Simulation summary

At the GGA-PBEsol level, VMoIr$_{6}$ (space group #187) shows a DOS near E$_{F}$ (about ±0.4 eV) of 0.537 states/eV per atom, a Hill-averaged shear modulus G$_{H}$ of 215.7 GPa, a Young's modulus (Voigt–Reuss–Hill average) of 540.6 GPa, a single-crystal elastic constant C11 of 668.1 GPa, a single-crystal elastic constant C12 of 205.9 GPa and a single-crystal elastic constant C13 of 205.3 GPa.

According to r2SCAN+SOC, a (100)-oriented Hf$_{5}$TiN$_{5}$ surface (space group #12) (4.7 Å thick layer) has an E$_{vac}$ − E$_{F}$ of 3.4 eV.

At the BEEF-vdW level, a neutral H interstitial defect in Pd$_{3}$CuO$_{6}$ (space group #146) (periodic cell with 40 atoms) shows a DOS near E$_{F}$ (about ±0.4 eV) of 0.547 states/eV per atom.

At the MS-B86bl level, GaSiO$_{3}$ (space group #162) shows a m$_{e}$* of 0.39 mₑ.

At the GGA-PBEsol level, a (010)-oriented TaRu$_{6}$Ga$_{5}$ surface (space group #65) (6.4 Å thick layer) shows a γ$_{surf}$ of 2.1 J/m2.

According to HSE, a (110)-oriented AgCuAu$_{2}$Sn$_{2}$ surface (space group #67) (8.0 Å thick layer) (remark: doubtful: it includes the strain energy of another functional's geometry) has a γ$_{surf}$ of 0.6 J/m2.

At the GGA-PBEsol level, the (10-10) surface of ScCo2 (space group P63/mmc) (4.1 Å film) shows a magnetization M of 0.7 Bohr magnetons per atom.

At the GGA-PBEsol level, a (100)-oriented Ga$_{4}$NPAs$_{2}$ surface (space group #121) (10.6 Å thick layer) shows an electron affinity (EA) of 4.5 eV.

According to GGA-PBEsol, HgGa$_{2}$Se$_{2}$ (space group #12) has a compression modulus of 21 GPa.

According to r2SCAN+D3(BJ), a neutral Nb vacancy defect (9-fold site) in Nb$_{3}$Te$_{2}$ (space group #139) (Te-rich case, periodic cell with 25 atoms) has a formation energy of 1.4 eV.

According to HISS, a (100)-oriented CdSn$_{4}$Se$_{5}$ surface (space group #87) (9.3 Å thick layer) (remark: doubtful: it includes the strain energy of another functional's geometry) has a γ$_{surf}$ of 0.2 J/m2.

According to PBEsol+DMFT, Cs substituting for K (9-fold site) in K3Ni2F7 (space group I4/mmm) (1 in 6) (remark: not the ground state) has a largest persistent d-electron local moment in the paramagnet of 1.931 μB and a largest equal-time local magnetic moment of any d shell of 1.948 μB.

According to r2SCAN+SOC, Si substituting for Nb in β-Nb$_{2}$C (site fraction 1/18) has a DOS near E$_{F}$ (about ±0.4 eV) of 0.408 states/eV per atom.

At the HISS level, NpI$_{3}$ (space group #176) (remark: not the ground state) shows a highest spin magnetic moment among all atomic sites of 3.898 μB.

At the DFT-LDA level, the (11-20) surface of BaGaGeH (space group P3m1) (4.3 Å film) shows a computed band gap of 0.7 eV.

According to optB88-vdW, a (100)-oriented CaCuAl surface (space group #139) (8.6 Å thick layer) (remark: doubtful: it includes the strain energy of another functional's geometry) has a γ$_{surf}$ of 1.0 J/m2.